We ran TASK on Ga$_4$AlNP$_4$ in P1 (remark: doubtful) and found that its electron effective mass is 0.36 electron masses.

We ran HSE12+SOC on a sheet of BaSbSe$_2$F in P2$_1$/c (number of layers: 1) and found that its electron effective mass is 0.26 electron masses.

When Hg$_6$CdSeS$_6$ in Imm2 is calculated with HSE06 hybrid DFT, the electron effective mass is 0.05 electron masses.

When Cd$_2$Mg$_2$Te$_3$Se in C2 is calculated with HSE06 hybrid DFT, the electron effective mass is 0.16 electron masses.

We ran DFT (PBEsol) on Cu4Mg2SiGeSe3S5 in Cm and found that its electron effective mass is 0.17 electron masses.

We ran BLYP on ZnMgCd$_6$S$_8$ in Pm and found that its electron effective mass is 0.16 electron masses.

When LiNaN$_6$ in P2/m is calculated with r²SCAN+D3(BJ), the electron effective mass is 1.19 electron masses.

We ran HSE06+D3(BJ) on ScAsS3 in P21/m and found that its electron effective mass is 0.54 electron masses.

When GaAl4As2Sb3 in I-4m2 is calculated with DFT (PBEsol) (remark: doubtful), the electron effective mass is 0.18 electron masses.

We ran SOGGA on SnSrBaTe$_3$ in C2 and found that its electron effective mass is 0.24 electron masses.

We ran r²SCAN+D3(BJ) on Ba3Pb5O8 in I4mm and found that its electron effective mass is 0.92 electron masses.

When a sheet of 4H-AgI in P63mc (2 layers) is calculated with HSE06+D3, the electron effective mass is 0.31 electron masses.

We ran r2SCAN meta-GGA on MgGeSbAs in I2$_1$2$_1$2$_1$ and found that its electron effective mass is 0.08 electron masses.

We ran HLE16 on BiKSe$_2$ in R3m and found that its electron effective mass is 0.30 electron masses.

We ran r2SCAN meta-GGA on K3ScH4F2 in P-1 and found that its electron effective mass is 1.31 electron masses.

We ran optB88-vdW on a sheet of Ge$_2$STe in Pmc2$_1$ (2 monolayers) (remark: doubtful) and found that its electron effective mass is 0.18 electron masses.

We ran GLLB-SC on Ga$_2$MgS$_2$Te$_2$ in P1 and found that its electron effective mass is 0.26 electron masses.

When Al$_2$PAs in Pca2$_1$ is calculated with r2SCAN meta-GGA, the electron effective mass is 0.17 electron masses.

When ScBiO4 in P2/c is calculated with r2SCAN meta-GGA, the electron effective mass is 0.40 electron masses.

When cadmium bromide (CdBr$_2$) in R$\bar{3}$m is calculated with rVV10, the electron effective mass is 0.24 electron masses.

When Y$_2$SrF$_8$ in C2 is calculated with r2SCAN meta-GGA (remark: doubtful), the electron effective mass is 1.10 electron masses.

We ran HSE06 hybrid DFT on Zn4SeSTe2 in I-4 and found that its electron effective mass is 0.13 electron masses.

When Ca$_4$GeTe$_4$Se in I4 is calculated with DFT (PBEsol) (remark: doubtful), the electron effective mass is 0.40 electron masses.

We ran HISS on Al$_4$InP$_2$As$_3$ in Cm and found that its electron effective mass is 0.31 electron masses.